Computed values

Task: estimate the GW (G0W0@r2SCAN) result for SrB2O4 [Pbcn].
Answer: calculated smallest direct band-gap energy E_g,dir 8.33 eV, spectral weight of the quasiparticle peak at the VBM 0.80, quasiparticle weight at the conduction band minimum 0.87, calculated E_gap with SO coupling 8.25 eV and calculated smallest same-k valence-to-conduction gap with SOC 8.33 eV

Q: What does r2SCAN+U give for CrNaO4Ti [Imma]?
A: The mean Cr spin magnetic moment including the spin polarization it induces is 3 μB.

Task: estimate the DFT (r2SCAN) result for AgCu2F8Pd [C2/m].
Answer: shortest Cu–F bond length 1.89 Å, shortest Pd–F bond length 2.10 Å and shortest Ag–F bond length 2.15 Å

Task: estimate the DFT (r2SCAN) result for ScTiGe4 [Amm2].
Answer: worst-axis resistivity scaling figure of merit ρ_0 × λ 39.2 ×10⁻¹⁶ Ω m²

Q: What does DFT (r2SCAN) give for AgAlBa2Zn2 [Ibam]?
A: The imaginary part of the interband dielectric function at 3 eV is 7.4 and the imaginary part of the interband dielectric function at 5 eV is 3.9.

Q: What does hybrid DFT (HSE06) give for La3O7U [Cmcm]?
A: The calculated smallest direct band-gap energy E_g,dir is 3.67 eV.

Q: What does DFT (r2SCAN) give for Ga3SiSr2 [Fmmm]?
A: The ε_1 at 633 nm is 13 and the imaginary permittivity ε″ at 633 nm is 18.

Task: estimate the DFT (r2SCAN) result for Fe7Ni5 [Cmmm].
Answer: shortest Fe–Ni bond length 2.45 Å and d_NN(Fe–Fe) 2.51 Å